hydroxylated α-Al₂O₃(0001) with a bridging OH density of 15.3 nm⁻², band of the Hf-O stretch of O bonded to two Al and Hf (mixed with the skeletal bend at Al bonded to six O; Al-O stretch of O bonded to two Al and Hf; one mode per cell) at the reacting site before the step O-HfCl3* + H2O → O-HfCl2(OH)* + HCl (earlier: HfCl4 binds at O-H and loses Cl as HCl), 1.4 nm² supercell by r²SCAN+rVV10 → bond length averaged over the stretching bonds 1.979 angstrom, k_∥ (Cartesian, interatomic, along the bond) 14.5 eV/Å², portion of the band attributable to the stated motion 34 %
bare monoclinic HfO2(-111), band of the symmetric N-C stretch of CH3 bonded to N (mixed with the rock of CH3 bonded to N; one mode per cell) at the reacting site after the step SiMe3(NMe2) → SiMe3* + NMe2*, 1.3 nm² cell by r²SCAN+rVV10 (remark: the product may have lower forms) → bond length averaged over the stretching bonds 1.477 angstrom, k_∥ (Cartesian, interatomic, along the bond) 16.5 eV/Å², portion of the band attributable to the stated motion 57 %
β-Si3N4(0001) with 6.0 NH2 and 6.0 NH per nm², band of the antisymmetric C-H stretch of CH3 bonded to Si (4 modes per cell) at the reacting site after the step N-H* + SiMe3(NMe2) → N-SiMe2(NMe2)* + CH4, 1.5 nm² cell by r²SCAN+rVV10 (remark: the product may have lower forms) → bond length averaged over the stretching bonds 1.095 angstrom, k_∥ (Cartesian, interatomic, along the bond) 29.9 eV/Å²
otherwise hydrogen-covered silicon (110) face, band of the Si-H stretch of SiH2 bonded to two Si (2 modes per cell) at the reacting site after the step Si2H6(g) → Si2H5* + H* (at two bonded surface atoms (bare Si and bare Si)), 1.3 nm² supercell by r²SCAN+rVV10 (remark: the product may have lower forms) → bond length averaged over the stretching bonds 1.492 angstrom, k_∥ (Cartesian, interatomic, along the bond) 16.0 eV/Å²
amorphous SiO₂ with 4.1 OH/nm², band of the Hf-N stretch of N bonded to two C and Hf (mixed with the skeletal bend at N bonded to two C and Hf; one mode per cell) at the reacting site after the step O-H* + O-Hf(C5H5)(NMe2)2* → (O)2Hf(C5H5)(NMe2)* + HNMe2 (earlier: HfCp(NMe2)3 binds at O-H and loses NMe2 as HNMe2), 1.5 nm² supercell by GGA-PBEsol (remark: one small patch, and a learned potential made the glass; the product may have lower forms) → bond length averaged over the stretching bonds 2.081 angstrom
(2×1)-reconstructed Ge(100) surface with each dimer capped by one OH and one H and all OH on the same side of the row, band of the Ge-O stretch of O bonded to Ge and Hf (mixed with the Hf-O stretch of O bonded to Ge and Hf; one mode per cell) at the reacting site after the step O-H* + Hf(NEtMe)4 → O-Hf(NEtMe)3* + HNEtMe, 1.3 nm² supercell by GGA-PBEsol (remark: the product may have lower forms) → bond length averaged over the stretching bonds 1.774 angstrom
AlN(10-10) surface with each top-layer Al capped by one OH and each top-layer N by one H, band of the antisymmetric Al-N stretch of NH bonded to three Al (mixed with the skeletal bend at NH bonded to three Al; skeletal bend at Al bonded to three N and O; 9 modes per cell), 0.9 nm² supercell by GGA-PBEsol → bond length averaged over the stretching bonds 1.893 angstrom
amorphous InGaZnO₄ with 6.9 OH/nm², band of the O-H stretch of hydrogen-bonded OH bonded to Ga and In (one mode per cell), 1.2 nm² supercell by r²SCAN+rVV10 (remark: one small patch, and a learned potential made the glass) → bond length averaged over the stretching bonds 0.983 angstrom, k_∥ (Cartesian, interatomic, along the bond) 40.0 eV/Å², HB length (H...O) 1.81 angstrom
clean (0001) surface of ruthenium, band of the C-N stretch of NH bonded to C and Ru (mixed with the bend of CH bonded to two C and Ru; one mode per cell) at the reacting site after the step aniline → NHPh* + H* (aniline dissociates at a bond to H), 1.0 nm² supercell by rev-vdW-DF2 (remark: the product may have lower forms) → bond length averaged over the stretching bonds 1.369 angstrom
Si0.5Ge0.5(100)-(2×1), with one H on each dimer atom, band of the Si-H stretch of SiH bonded to three Ge (one mode per cell) at the reacting site before the step Si-H* + SiMe3(NMe2) → Si-SiMe3* + HNMe2, 1.2 nm² cell by rev-vdW-DF2 (remark: one random arrangement of the alloy) → bond length averaged over the stretching bonds 1.505 angstrom